amorphous Ga-Zn-O with Ga:Zn = 2:1, Ga atom (bonded to 4 O; 3.88 Å from the defect) at interstitial H (charge +1; as a hydroxyl; nearest metals Ga at 2.3 Å, Ga at 2.6 Å, Ga at 2.7 Å, Ga at 3.1 Å and Ga at 3.3 Å)
functional: DFT-r2SCAN
remark: not checked against measurements; a learned potential made the glass; includes a lasting rearrangement of the glass; without the cell's charged background, about 0.2 eV higher per unit of positive charge; with the core hole its sign may differ
initial-state Ga 1s binding energy relative to the average for gallium in the defect-free film: 0.34 eV
initial-state chemical shift of the Ga 1s XPS binding energy from the same atom's defect-free value: 0.27 eV

amorphous Ga-Zn-O with Ga:Zn = 5:1, Ga atom (bonded to 4 O; 3.12 Å from the defect) at an O vacancy with one H 2.9 Å away (charge -1; as H on metal; the missing O was bonded to 3 Ga; the metals nearest to the vacant site are Ga at 1.5 Å, Ga at 1.6 Å, Ga at 2.1 Å, Ga at 3.1 Å and Ga at 3.5 Å)
functional: DFT-r2SCAN
remark: not checked against measurements; a learned potential made the glass; metals trap two of the electrons; without the cell's charged background, about 0.2 eV higher per unit of positive charge; with the core hole its sign may differ
initial-state Ga 1s binding energy relative to the average for gallium in the defect-free film: -0.44 eV
initial-state chemical shift of the Ga 1s XPS binding energy from the same atom's defect-free value: -0.10 eV

amorphous In-Ga-O with In:Ga = 1:5, Ga atom (bonded to 5 O; 3.80 Å from the defect) at an O vacancy holding one H (charge +1; as H on metal; the missing O was bonded to 3 Ga; nearest metals Ga at 1.8 Å, Ga at 1.9 Å, Ga at 2.2 Å, Ga at 3.6 Å and Ga at 3.8 Å)
functional: DFT-r2SCAN
remark: not checked against measurements; a learned potential made the glass; without the cell's charged background, about 0.2 eV higher per unit of positive charge; with the core hole its sign may differ
initial-state Ga 1s binding energy relative to the average for gallium in the defect-free film: -0.49 eV
initial-state chemical shift of the Ga 1s XPS binding energy from the same atom's defect-free value: -0.07 eV